| compound | symmetry | system | functional | remark | result |
|---|---|---|---|---|---|
| Ag2CuSn | P21/m, No. 11 | (010) surface plane, 4.5-Å-thick slab | LDA | - | density of states within about 0.2 eV of the Fermi energy 0.510 states/eV per atom |
| CNZr2 | R-3m, No. 166 | neutral N vacancy defect (VN), pure-element reservoirs, 28-atom supercell | PBE | doubtful: it includes the strain energy of another functional's geometry | defect formation enthalpy ΔHf 2.86 eV |
| H-phase AlNTi2 | - | (11-20) surface plane, 5.9-Å-thick slab | PBEsol | - | work function Φ 3.36 eV |
| Ca2SeTe | R3m, No. 160 | (11-20) surface plane, 4.7-Å-thick slab | PBEsol | - | ionization potential 5.44 eV |
| BiLaOSe2 | P4/nmm, No. 129 | - | PBE+D3(BJ) | - | theoretical lowest direct bandgap 0.706 eV |
| BaO6SbSrV | F-43m, No. 216 | Rb on the Sr site (Rb_Sr), site fraction 1/4 | PBEsol | - | M_tot per cell 6.999 Bohr magnetons; max. atomic spin moment ms 1.294 Bohr magnetons |
| Al2CO | P-6m2, No. 187 | (11-20) surface plane, 6.9-Å-thick slab | PBE | - | theoretical bandgap energy 2.38 eV |
| simple cubic Ge | - | neutral single vacancy (VGe), calculated in a cell of 32 atoms | PBE | - | density of states within about 0.4 eV of the Fermi energy 0.499 states/eV per atom |
| CoFeP | P-62m, No. 189 | - | PBEsol | - | V/N 10.5 Å³ per atom |
| GeS | R3m, No. 160 | C on the Ge site (CGe), biaxial ε∥ = -3% on (0001), doping level 1/16 | PBE | - | unit-cell edge length a 3.684 Å; cell parameter along the c axis 10.73 Å; average of the 3 shortest interatomic distances from the doping site 1.745 Å; relative change in mean atomic volume 1.039 % |
| Ba4O3S | Pm-3m, No. 221 | - | MACE-MPA-0 (machine-learned potential) | doubtful: the cell and its end members may not have kept one structure | mixing energy relative to BaO and BaS in the Fm-3m structure 156.2 meV per atom |
| AlF4Li | - | (110) slab, thickness ≈ 9 Å | PBE | - | electron affinity χ 2.95 eV |